Calculated properties

CoHfS3 (space group P-3m1)
functional: HSE06+D3
enthalpy of formation: -1.31 eV per atom

Ca3Se5Si (space group Pnma)
functional: r2SCAN meta-GGA
magnetization M: 0.00 μB/atom

CoCrP3PdSr (space group P2/c)
functional: r2SCAN meta-GGA
remark: the magnetic order is undecided
maximum local magnetic moment: 2.47 μB
magnetisation μ_0M: 0.03 T
modulus of the electron spin polarization P(E_F): 5 %
energy of the lowest non-ferromagnetic order relative to the ferromagnetic state: -44 meV per magnetic atom

Ag5SbPON (space group P1)
functional: r²SCAN+rVV10
density: 7.89 g/cm^3
energy relative to competing phases: 42 meV/atom

Co2FeRuS5 (space group Cm)
functional: r²SCAN+rVV10
magnetization M: 0.00 μB/atom

AsSe2 (space group P-1)
functional: r²SCAN+rVV10
density: 4.92 g/cm^3
energy relative to competing phases: 31 meV/atom
E_coh: 2.90 eV per atom

BiO6RhRu (space group P2_1/m)
functional: r²SCAN+rVV10
mean atomic volume: 11.7 Å³ per atom

Co5Fe3 (space group P4/mmm)
functional: r2SCAN meta-GGA
mean atomic volume: 11.3 Å³ per atom